Q: What does HSEsol+SOC give for MoO3W (R3c)?
A: The ΔE_mix vs. R-3c Mo2O3 and R-3c W2O3 is -15.64 meV/atom.